Simulation summary

crystal, system, method, remark, "Mo 3d5/2 binding energy (referenced to the Fermi level, calibrated to one measured line) [eV]", Mo 3d5/2 binding energy shift relative to the substrate peak [eV]
O(2×1)/Mo(110) with threefold-hollow adsorption at θ_O = 0.5, "surface Mo atom (bonded to O and 10 Mo, and to Cl of the adsorbate; 1.1 Å below the adsorbate-free surface's top heavy atom; one of 2 alike) beside reacted SiHCl3 (split into Cl2HSi (on O) and Cl (on Mo)), 0.89 nm⁻² coverage", PBEsol ΔSCF on r²SCAN+rVV10 geometries, "its lab check passed, but had no case like this; other products may be lower", 228.06, 0.16